Simulation summary

Formula  Symmetry  System  Method  Result
CrNi2  I4/mmm  -  r²SCAN  cell length a 2.437 Å; lattice constant c 10.72 Å; ρ 8.833 g/cc; avg. NN distance rNN 2.437 Å; shortest interatomic distance 2.437 Å
In3Bi3S8  R-3m  Cd(In) center (6-fold site), site fraction 1/6  r²SCAN  substitution energy -0.50 eV